Computed values

Calculations on W2MoSi6 [C222] (-0.5% uniaxial strain along [001]) with GGA-PBE yield a longest distance from Mo to its first shell of neighbours of 2.700 Å and a mean transverse strain of 0.141 %.

With GGA-PBE, we obtain for CuFeOTe [P4/nmm] a net moment of 0.90 μB/atom.

With vdW-DF-cx, we obtain for Au₂PbSnS₅ [P3m1] a density of states within about 0.2 eV of the Fermi level of 0.533 states/eV per atom.

With GFN1-xTB (tight binding), we obtain for WSSe [P6̄m2] (under biaxial strain of -2.4% in the (0001) plane) a lowest optical phonon at the zone centre (negative if imaginary) of 17.58 cm⁻¹.